When CuRuI6 (C2/m) is calculated with r²SCAN+D3(BJ), the enthalpy of formation is -0.34 eV atom⁻¹.
When Cu2GeSSe2 (Cmc21) is calculated with DFT-PBEsol, the atomic volume is 20.0 Å³/atom.
When ordered CdS0.5Se0.5 (P4/nmm) is calculated with rev-vdW-DF2, the near-Fermi-level density of states (DOS, window half-width ≈ 0.2 eV) is 0.177 states/eV per atom.
We ran RS-DDH on C16H6Cl2N4 (P21/c) and found that its theoretical minimum vertical band gap is 3.081 eV.